{"compound": "metathesis reaction WF₆ + Si₂H₆ → WHF₅ + SiH₃SiH₂F in the gas phase", "method": "transition-state theory with Eckart tunneling on ωB97M-V//ωB97X-D3(BJ)", "remark": "not checked against measurements", "decadic logarithm of the reaction rate constant in cm³ per molecule per second at 100 °C in the high-pressure limit": -29.8, "decadic logarithm of the reaction rate constant in cm³ per molecule per second at 200 °C in the high-pressure limit": -26.5, "decadic logarithm of the reaction rate constant in cm³ per molecule per second at 300 °C in the high-pressure limit": -24.3, "decadic logarithm of the reaction rate constant in cm³ per molecule per second at 400 °C in the high-pressure limit": -22.7}
{"compound": "formation of MoO(N(CH₃)₂)F₃ and SiH₃F from MoOF₄ and SiH₃N(CH₃)₂ by gas-phase ligand exchange", "method": "transition-state theory with Eckart tunneling on PW6B95-D3(BJ)//ωB97X-D3(BJ) (ωB97X-V for some structures)", "remark": "not checked against measurements; overstated, as the saddle lies below the reactants", "decadic logarithm of the reaction rate constant in cm³ per molecule per second at 100 °C in the high-pressure limit": -13.2, "decadic logarithm of the reaction rate constant in cm³ per molecule per second at 200 °C in the high-pressure limit": -13.8, "decadic logarithm of the reaction rate constant in cm³ per molecule per second at 300 °C in the high-pressure limit": -14.1, "decadic logarithm of the reaction rate constant in cm³ per molecule per second at 400 °C in the high-pressure limit": -14.3}
{"compound": "formation of MoOCl₃ and CH₃Cl from MoOCl₄ and CH₃ via gas-phase abstraction", "method": "transition-state theory with Eckart tunneling on ωB97M-V//ωB97X-D3(BJ)", "remark": "not checked against measurements; overstated, as the saddle lies below the reactants", "decadic logarithm of the reaction rate constant in cm³ per molecule per second at 100 °C in the high-pressure limit": -11.6, "decadic logarithm of the reaction rate constant in cm³ per molecule per second at 200 °C in the high-pressure limit": -11.6, "decadic logarithm of the reaction rate constant in cm³ per molecule per second at 300 °C in the high-pressure limit": -11.6, "decadic logarithm of the reaction rate constant in cm³ per molecule per second at 400 °C in the high-pressure limit": -11.5}
{"compound": "gas-phase silylation SiH2Cl2 + SiH2Cl2 → SiH2ClSiHCl2 + HCl", "method": "transition-state theory with Eckart tunneling on PW6B95-D3(BJ)//ωB97X-D3(BJ)", "remark": "not checked against measurements", "decadic logarithm of the reaction rate constant in cm³ per molecule per second at 100 °C in the high-pressure limit": -46.7, "decadic logarithm of the reaction rate constant in cm³ per molecule per second at 200 °C in the high-pressure limit": -39.8, "decadic logarithm of the reaction rate constant in cm³ per molecule per second at 300 °C in the high-pressure limit": -35.3, "decadic logarithm of the reaction rate constant in cm³ per molecule per second at 400 °C in the high-pressure limit": -32.1}
{"compound": "gas-phase ligand exchange via proton transfer MoCl₅ + HN(CH₃)₂ → Mo(N(CH₃)₂)Cl₄ + HCl", "method": "transition-state theory with Eckart tunneling on r²SCAN-D4//ωB97X-D3(BJ)", "remark": "the same calculation in ωB97M-V missed its lab check on rates", "decadic logarithm of the reaction rate constant in cm³ per molecule per second at 100 °C in the high-pressure limit": -16.3, "decadic logarithm of the reaction rate constant in cm³ per molecule per second at 200 °C in the high-pressure limit": -16.1, "decadic logarithm of the reaction rate constant in cm³ per molecule per second at 300 °C in the high-pressure limit": -15.8, "decadic logarithm of the reaction rate constant in cm³ per molecule per second at 400 °C in the high-pressure limit": -15.6}
{"compound": "gas-phase reaction Al(CH3)3 + SiCl(OSiH3)3 → Al(CH3)2Cl + Si(CH3)(OSiH3)3", "system": "second reactant: a molecular model of a chloride; surface modeled: silica", "method": "transition-state theory with Eckart tunneling on PW6B95-D3(BJ)//ωB97X-D3(BJ)", "remark": "not checked against measurements", "decadic logarithm of the reaction rate constant in cm³ per molecule per second at 100 °C in the high-pressure limit": -26.4, "decadic logarithm of the reaction rate constant in cm³ per molecule per second at 200 °C in the high-pressure limit": -24.3, "decadic logarithm of the reaction rate constant in cm³ per molecule per second at 300 °C in the high-pressure limit": -22.9, "decadic logarithm of the reaction rate constant in cm³ per molecule per second at 400 °C in the high-pressure limit": -21.9}
{"compound": "the gas-phase reaction CH3C(O)OH + Si(OH)(OSiH3)3 → H2O + Si(OSiH3)3(OC(O)(CH3))", "system": "second reactant: a molecular model of a lone silanol; surface modeled: silica", "method": "transition-state theory with Eckart tunneling on PW6B95-D3(BJ)//ωB97X-D3(BJ)", "remark": "not checked against measurements", "decadic logarithm of the reaction rate constant in cm³ per molecule per second at 100 °C in the high-pressure limit": -21.9, "decadic logarithm of the reaction rate constant in cm³ per molecule per second at 200 °C in the high-pressure limit": -21.0, "decadic logarithm of the reaction rate constant in cm³ per molecule per second at 300 °C in the high-pressure limit": -20.3, "decadic logarithm of the reaction rate constant in cm³ per molecule per second at 400 °C in the high-pressure limit": -19.8}
{"compound": "metathesis reaction RhH(CO)₄ + SiH₂Cl₂ → RhCl(CO)₄ + SiH₃Cl in the gas phase", "method": "transition-state theory with Eckart tunneling on PBE0-D3(BJ)//ωB97X-D3(BJ)", "remark": "not checked against measurements; part of the path wasn't followed, so the barrier may be higher", "decadic logarithm of the reaction rate constant in cm³ per molecule per second at 100 °C in the high-pressure limit": -34.7, "decadic logarithm of the reaction rate constant in cm³ per molecule per second at 200 °C in the high-pressure limit": -30.4, "decadic logarithm of the reaction rate constant in cm³ per molecule per second at 300 °C in the high-pressure limit": -27.6, "decadic logarithm of the reaction rate constant in cm³ per molecule per second at 400 °C in the high-pressure limit": -25.6}
{"compound": "SiH₂Cl₂ + N₂H₄ → SiH₂ClNHNH₂ + HCl (gas-phase protonolysis)", "method": "transition-state theory with Eckart tunneling on PBE0-D3(BJ)//ωB97X-D3(BJ)", "remark": "the same calculation in ωB97M-V missed its lab check on rates", "decadic logarithm of the reaction rate constant in cm³ per molecule per second at 100 °C in the high-pressure limit": -16.9, "decadic logarithm of the reaction rate constant in cm³ per molecule per second at 200 °C in the high-pressure limit": -16.3, "decadic logarithm of the reaction rate constant in cm³ per molecule per second at 300 °C in the high-pressure limit": -15.9, "decadic logarithm of the reaction rate constant in cm³ per molecule per second at 400 °C in the high-pressure limit": -15.6}
{"compound": "gas-phase oxygen transfer Ru(dmbd)(CO)2 + N2O → RuO(dmbd)(CO)2 + N2", "system": "dmbd: 2,3-dimethylbutadiene", "method": "transition-state theory with Eckart tunneling on PBE0-D3(BJ)//ωB97X-D3(BJ)", "remark": "the same calculation in ωB97M-V missed its lab check on rates; spin-contaminated; part of the path wasn't followed, so the barrier may be higher", "decadic logarithm of the reaction rate constant in cm³ per molecule per second at 100 °C in the high-pressure limit": -26.9, "decadic logarithm of the reaction rate constant in cm³ per molecule per second at 200 °C in the high-pressure limit": -24.1, "decadic logarithm of the reaction rate constant in cm³ per molecule per second at 300 °C in the high-pressure limit": -22.2, "decadic logarithm of the reaction rate constant in cm³ per molecule per second at 400 °C in the high-pressure limit": -20.9}
{"compound": "gas-phase HCl activation by Ru(CO)₄ through oxidative addition to yield RuHCl(CO)₄", "method": "transition-state theory with Eckart tunneling on r²SCAN-D4//ωB97X-D3(BJ)", "remark": "the same calculation in ωB97M-V missed its lab check on rates; part of the path wasn't followed, so the barrier may be higher; overstated, as the saddle lies below the reactants; may be far slower at low pressure", "decadic logarithm of the reaction rate constant in cm³ per molecule per second at 100 °C in the high-pressure limit": -10.5, "decadic logarithm of the reaction rate constant in cm³ per molecule per second at 200 °C in the high-pressure limit": -11.1, "decadic logarithm of the reaction rate constant in cm³ per molecule per second at 300 °C in the high-pressure limit": -11.4, "decadic logarithm of the reaction rate constant in cm³ per molecule per second at 400 °C in the high-pressure limit": -11.7}
{"compound": "bimolecular gas-phase insertion step SiH₂ + ZrF₄ → Zr(SiH₂F)F₃", "method": "transition-state theory with Eckart tunneling on r²SCAN-D4//ωB97X-D3(BJ)", "remark": "the same calculation in ωB97M-V missed its lab check on rates; in ωB97M-V at 300 °C it's limited by collisions, so only an upper bound; overstated, as the saddle lies below the reactants; may be far slower at low pressure", "decadic logarithm of the reaction rate constant in cm³ per molecule per second at 100 °C in the high-pressure limit": -9.4, "decadic logarithm of the reaction rate constant in cm³ per molecule per second at 200 °C in the high-pressure limit": -9.3, "decadic logarithm of the reaction rate constant in cm³ per molecule per second at 300 °C in the high-pressure limit": -9.3, "decadic logarithm of the reaction rate constant in cm³ per molecule per second at 400 °C in the high-pressure limit": -9.2}
{"compound": "the gas-phase abstraction WF6 + CH3 → WF5 + CH3F", "method": "transition-state theory with Eckart tunneling on CCSD(T)//ωB97X-D3(BJ)", "remark": "not checked against measurements; strong spin-orbit coupling is left out; its basis overbinds saddles with such heavy atoms, so the barrier is probably too low", "decadic logarithm of the reaction rate constant in cm³ per molecule per second at 100 °C in the high-pressure limit": -24.4, "decadic logarithm of the reaction rate constant in cm³ per molecule per second at 200 °C in the high-pressure limit": -21.7, "decadic logarithm of the reaction rate constant in cm³ per molecule per second at 300 °C in the high-pressure limit": -19.8, "decadic logarithm of the reaction rate constant in cm³ per molecule per second at 400 °C in the high-pressure limit": -18.5}
{"compound": "TiF₄ + SiH₂Cl₂ → Ti(SiHCl₂)F₃ + HF (silylation, gas phase)", "method": "transition-state theory with Eckart tunneling on PBE0-D3(BJ)//ωB97X-D3(BJ)", "remark": "not checked against measurements", "decadic logarithm of the reaction rate constant in cm³ per molecule per second at 100 °C in the high-pressure limit": -41.6, "decadic logarithm of the reaction rate constant in cm³ per molecule per second at 200 °C in the high-pressure limit": -35.7, "decadic logarithm of the reaction rate constant in cm³ per molecule per second at 300 °C in the high-pressure limit": -31.9, "decadic logarithm of the reaction rate constant in cm³ per molecule per second at 400 °C in the high-pressure limit": -29.1}
{"compound": "the gas-phase abstraction SiH3N(CH3)2 + H → SiH2N(CH3)2 + H2", "method": "transition-state theory with Eckart tunneling on PW6B95-D3(BJ)//ωB97X-D3(BJ)", "decadic logarithm of the reaction rate constant in cm³ per molecule per second at 100 °C in the high-pressure limit": -10.9, "decadic logarithm of the reaction rate constant in cm³ per molecule per second at 200 °C in the high-pressure limit": -10.8, "decadic logarithm of the reaction rate constant in cm³ per molecule per second at 300 °C in the high-pressure limit": -10.7, "decadic logarithm of the reaction rate constant in cm³ per molecule per second at 400 °C in the high-pressure limit": -10.6}
{"compound": "metathesis reaction MoOCl₄ + Zn(C₂H₅)₂ → MoO(C₂H₅)Cl₃ + Zn(C₂H₅)Cl in the gas phase", "method": "transition-state theory with Eckart tunneling on ωB97M-V//ωB97X-D3(BJ) (ωB97X-V for some structures)", "remark": "not checked against measurements; overstated, as the saddle lies below the reactants", "decadic logarithm of the reaction rate constant in cm³ per molecule per second at 100 °C in the high-pressure limit": -13.2, "decadic logarithm of the reaction rate constant in cm³ per molecule per second at 200 °C in the high-pressure limit": -13.7, "decadic logarithm of the reaction rate constant in cm³ per molecule per second at 300 °C in the high-pressure limit": -13.9, "decadic logarithm of the reaction rate constant in cm³ per molecule per second at 400 °C in the high-pressure limit": -14.1}
{"compound": "gas-phase reaction Mo(cyclo[CH2CHCHCHCHCHCH])(CO)2 + Si(OH)(NH2)3 → MoH(cyclo[CH2CHCHCHCHCHCH])(OSi(NH2)3)(CO)2", "system": "second reactant: a molecular model of a silanol on nitride; surface modeled: silicon nitride", "method": "transition-state theory with Eckart tunneling on PBE0-D3(BJ)//ωB97X-D3(BJ)", "remark": "not checked against measurements", "decadic logarithm of the reaction rate constant in cm³ per molecule per second at 100 °C in the high-pressure limit": -16.8, "decadic logarithm of the reaction rate constant in cm³ per molecule per second at 200 °C in the high-pressure limit": -16.8, "decadic logarithm of the reaction rate constant in cm³ per molecule per second at 300 °C in the high-pressure limit": -16.7, "decadic logarithm of the reaction rate constant in cm³ per molecule per second at 400 °C in the high-pressure limit": -16.7}
{"compound": "Zn(CH₃)₂ + CH₃OH → Zn(CH₃O)(CH₃) + CH₄ (gas-phase protonolysis)", "method": "transition-state theory with Eckart tunneling on ωB97M-V//ωB97X-D3(BJ)", "remark": "this method missed its lab check on rates", "decadic logarithm of the reaction rate constant in cm³ per molecule per second at 100 °C in the high-pressure limit": -22.3, "decadic logarithm of the reaction rate constant in cm³ per molecule per second at 200 °C in the high-pressure limit": -20.4, "decadic logarithm of the reaction rate constant in cm³ per molecule per second at 300 °C in the high-pressure limit": -19.1, "decadic logarithm of the reaction rate constant in cm³ per molecule per second at 400 °C in the high-pressure limit": -18.2}
{"compound": "gas-phase abstraction Ru(cymene)(chd) + H → Ru(cyclo[C(CH(CH2)(CH3))CHCHC(CH3)CHCH])(chd) + H2", "system": "chd: 1,3-cyclohexadiene, cymene: p-cymene", "method": "transition-state theory with Eckart tunneling on r²SCAN-D4//ωB97X-D3(BJ)", "remark": "not checked against measurements", "decadic logarithm of the reaction rate constant in cm³ per molecule per second at 100 °C in the high-pressure limit": -12.3, "decadic logarithm of the reaction rate constant in cm³ per molecule per second at 200 °C in the high-pressure limit": -12.0, "decadic logarithm of the reaction rate constant in cm³ per molecule per second at 300 °C in the high-pressure limit": -11.8, "decadic logarithm of the reaction rate constant in cm³ per molecule per second at 400 °C in the high-pressure limit": -11.6}
{"compound": "the gas-phase abstraction Ru(C2H5)Cp(CO)2 + H → Ru(C2H4)Cp(CO)2 + H2", "method": "transition-state theory with Eckart tunneling on PBE0-D3(BJ)//ωB97X-D3(BJ)", "remark": "not checked against measurements", "decadic logarithm of the reaction rate constant in cm³ per molecule per second at 100 °C in the high-pressure limit": -11.9, "decadic logarithm of the reaction rate constant in cm³ per molecule per second at 200 °C in the high-pressure limit": -11.7, "decadic logarithm of the reaction rate constant in cm³ per molecule per second at 300 °C in the high-pressure limit": -11.5, "decadic logarithm of the reaction rate constant in cm³ per molecule per second at 400 °C in the high-pressure limit": -11.3}
{"compound": "the gas-phase protolysis Al(CH3)3 + N2H4 → Al(NH2NH)(CH3)2 + CH4", "method": "transition-state theory with Eckart tunneling on PW6B95-D3(BJ)//ωB97X-D3(BJ)", "remark": "the same calculation in ωB97M-V missed its lab check on rates", "decadic logarithm of the reaction rate constant in cm³ per molecule per second at 100 °C in the high-pressure limit": -16.5, "decadic logarithm of the reaction rate constant in cm³ per molecule per second at 200 °C in the high-pressure limit": -16.0, "decadic logarithm of the reaction rate constant in cm³ per molecule per second at 300 °C in the high-pressure limit": -15.6, "decadic logarithm of the reaction rate constant in cm³ per molecule per second at 400 °C in the high-pressure limit": -15.2}
{"compound": "the gas-phase ligand exchange WF6 + Al(CH3)2Cl → WClF5 + Al(CH3)2F", "method": "transition-state theory with Eckart tunneling on PW6B95-D3(BJ)//ωB97X-D3(BJ) (ωB97X-V for some structures)", "remark": "not checked against measurements", "decadic logarithm of the reaction rate constant in cm³ per molecule per second at 100 °C in the high-pressure limit": -17.7, "decadic logarithm of the reaction rate constant in cm³ per molecule per second at 200 °C in the high-pressure limit": -17.1, "decadic logarithm of the reaction rate constant in cm³ per molecule per second at 300 °C in the high-pressure limit": -16.6, "decadic logarithm of the reaction rate constant in cm³ per molecule per second at 400 °C in the high-pressure limit": -16.3}
{"compound": "metathesis reaction Pt(CH₂CHCH₂)₂ + Zn(C₂H₅)₂ → Pt(CH₂CHCH₂)(C₂H₅) + Zn(CH₂CHCH₂)(C₂H₅) in the gas phase", "method": "transition-state theory with Eckart tunneling on ωB97M-V//ωB97X-D3(BJ)", "remark": "not checked against measurements", "decadic logarithm of the reaction rate constant in cm³ per molecule per second at 100 °C in the high-pressure limit": -21.7, "decadic logarithm of the reaction rate constant in cm³ per molecule per second at 200 °C in the high-pressure limit": -19.9, "decadic logarithm of the reaction rate constant in cm³ per molecule per second at 300 °C in the high-pressure limit": -19.1, "decadic logarithm of the reaction rate constant in cm³ per molecule per second at 400 °C in the high-pressure limit": -18.5}
{"compound": "RhF₆ + HI → RhF₅I + HF (gas-phase protonolysis)", "method": "transition-state theory with Eckart tunneling on r²SCAN-D4//ωB97X-D3(BJ)", "remark": "the same calculation in ωB97M-V missed its lab check on rates; in ωB97M-V at 300 °C it's limited by collisions, so only an upper bound; needs a change of spin, so may be far slower; overstated, as the saddle lies below the reactants; a path in another spin may be far faster", "log10 of the high-pressure-limit rate constant (cm³ molecule⁻¹ s⁻¹) at 100 °C on the quartet surface": -9.6, "log10 of the high-pressure-limit rate constant (cm³ molecule⁻¹ s⁻¹) at 200 °C on the quartet surface": -9.6, "log10 of the high-pressure-limit rate constant (cm³ molecule⁻¹ s⁻¹) at 300 °C on the quartet surface": -9.5, "log10 of the high-pressure-limit rate constant (cm³ molecule⁻¹ s⁻¹) at 400 °C on the quartet surface": -9.5}
{"compound": "InF₃ + SiH₄ → In(SiH₃)F₂ + HF (silylation, gas phase)", "method": "transition-state theory with Eckart tunneling on PW6B95-D3(BJ)//ωB97X-D3(BJ)", "remark": "not checked against measurements", "decadic logarithm of the reaction rate constant in cm³ per molecule per second at 100 °C in the high-pressure limit": -23.6, "decadic logarithm of the reaction rate constant in cm³ per molecule per second at 200 °C in the high-pressure limit": -21.2, "decadic logarithm of the reaction rate constant in cm³ per molecule per second at 300 °C in the high-pressure limit": -19.6, "decadic logarithm of the reaction rate constant in cm³ per molecule per second at 400 °C in the high-pressure limit": -18.5}
{"compound": "gas-phase reaction MoO2Br2 + Si(OOH)(OSiH3)3 → MoO(OOSi(OSiH3)3)(OH)Br2", "system": "second reactant: a molecular model of a hydroperoxide; surface modeled: silica", "method": "transition-state theory with Eckart tunneling on ωB97M-V//ωB97X-D3(BJ)", "remark": "not checked against measurements; another of the model's groups binds in the highest saddle, which may lie too low", "decadic logarithm of the reaction rate constant in cm³ per molecule per second at 100 °C in the high-pressure limit": -25.7, "decadic logarithm of the reaction rate constant in cm³ per molecule per second at 200 °C in the high-pressure limit": -24.0, "decadic logarithm of the reaction rate constant in cm³ per molecule per second at 300 °C in the high-pressure limit": -22.9, "decadic logarithm of the reaction rate constant in cm³ per molecule per second at 400 °C in the high-pressure limit": -22.0}
{"compound": "gas-phase addition of SiH₂Cl₂ to WOCl₄ to form W(SiH₂ClO)Cl₅", "method": "transition-state theory with Eckart tunneling on r²SCAN-D4//ωB97X-D3(BJ)", "remark": "not checked against measurements; may be far slower at low pressure", "decadic logarithm of the reaction rate constant in cm³ per molecule per second at 100 °C in the high-pressure limit": -26.4, "decadic logarithm of the reaction rate constant in cm³ per molecule per second at 200 °C in the high-pressure limit": -24.0, "decadic logarithm of the reaction rate constant in cm³ per molecule per second at 300 °C in the high-pressure limit": -22.4, "decadic logarithm of the reaction rate constant in cm³ per molecule per second at 400 °C in the high-pressure limit": -21.3}
{"compound": "gas-phase reaction RuCp2 + SiCl(OSiH3)3 → RuCpCl + Si(OSiH3)3(cyclo[CHCHCHCHCH])", "system": "second reactant: a molecular model of a chloride; surface modeled: silica", "method": "transition-state theory with Eckart tunneling on r²SCAN-D4//ωB97X-D3(BJ)", "remark": "not checked against measurements", "decadic logarithm of the reaction rate constant in cm³ per molecule per second at 100 °C in the high-pressure limit": -47.0, "decadic logarithm of the reaction rate constant in cm³ per molecule per second at 200 °C in the high-pressure limit": -40.6, "decadic logarithm of the reaction rate constant in cm³ per molecule per second at 300 °C in the high-pressure limit": -36.3, "decadic logarithm of the reaction rate constant in cm³ per molecule per second at 400 °C in the high-pressure limit": -33.3}
{"compound": "gas-phase ligand exchange TiCpCl3 + AlH3 → TiHCpCl2 + AlH2Cl", "method": "transition-state theory with Eckart tunneling on CCSD(T)//ωB97X-D3(BJ)", "remark": "not checked against measurements; in ωB97M-V at 300 °C it's limited by collisions, so only an upper bound; overstated, as the saddle lies below the reactants; its basis overbinds saddles with such heavy atoms, so the barrier is probably too low", "decadic logarithm of the reaction rate constant in cm³ per molecule per second at 100 °C in the high-pressure limit": -9.4, "decadic logarithm of the reaction rate constant in cm³ per molecule per second at 200 °C in the high-pressure limit": -9.3, "decadic logarithm of the reaction rate constant in cm³ per molecule per second at 300 °C in the high-pressure limit": -9.3, "decadic logarithm of the reaction rate constant in cm³ per molecule per second at 400 °C in the high-pressure limit": -9.6}
{"compound": "MoO₂Cl₂ + N₂H₄ → MoO₂(NH₂NH)Cl + HCl (gas-phase protonolysis)", "method": "transition-state theory with Eckart tunneling on r²SCAN-D4//ωB97X-D3(BJ)", "remark": "the same calculation in ωB97M-V missed its lab check on rates", "decadic logarithm of the reaction rate constant in cm³ per molecule per second at 100 °C in the high-pressure limit": -16.4, "decadic logarithm of the reaction rate constant in cm³ per molecule per second at 200 °C in the high-pressure limit": -16.1, "decadic logarithm of the reaction rate constant in cm³ per molecule per second at 300 °C in the high-pressure limit": -15.9, "decadic logarithm of the reaction rate constant in cm³ per molecule per second at 400 °C in the high-pressure limit": -15.7}
{"compound": "gas-phase reaction Hf(CH3)2Cp2 + SiH(OSiH3)3 → Hf(Si(OSiH3)3)(CH3)Cp2 + CH4", "system": "second reactant: a molecular model of a hydride; surface modeled: silica", "method": "transition-state theory with Eckart tunneling on PBE0-D3(BJ)//ωB97X-D3(BJ)", "remark": "not checked against measurements", "decadic logarithm of the reaction rate constant in cm³ per molecule per second at 100 °C in the high-pressure limit": -30.3, "decadic logarithm of the reaction rate constant in cm³ per molecule per second at 200 °C in the high-pressure limit": -27.6, "decadic logarithm of the reaction rate constant in cm³ per molecule per second at 300 °C in the high-pressure limit": -25.8, "decadic logarithm of the reaction rate constant in cm³ per molecule per second at 400 °C in the high-pressure limit": -24.5}
{"compound": "gas-phase reaction Ru(cyclo[CHCHCHCHN])(EtCp) + Si(OH)(OSiH3)3 → Ru(EtCp)(OH) + Si(OSiH3)3(cyclo[NCHCHCHCH])", "system": "second reactant: a molecular model of a lone silanol; surface modeled: silica", "method": "transition-state theory with Eckart tunneling on ωB97M-V//ωB97X-D3(BJ)", "remark": "not checked against measurements; in ωB97M-V at 300 °C it's limited by the products' separation, so only an upper bound", "decadic logarithm of the reaction rate constant in cm³ per molecule per second at 100 °C in the high-pressure limit": -39.7, "decadic logarithm of the reaction rate constant in cm³ per molecule per second at 200 °C in the high-pressure limit": -33.2, "decadic logarithm of the reaction rate constant in cm³ per molecule per second at 300 °C in the high-pressure limit": -28.9, "decadic logarithm of the reaction rate constant in cm³ per molecule per second at 400 °C in the high-pressure limit": -26.0}